formula; symmetry; system; method; remark; result
Ca2Cu2Al; Immm; -; DFT-r2SCAN; -; volume per atom 21.1 Å³/atom
Gd4Pt2N; Fd-3m; interstitial He; DFT-r2SCAN; in a cell of 28 atoms; "binding energy Eb of one inserted He atom -1.79 eV; volume occupied by a single inserted He atom 1.3 Å³"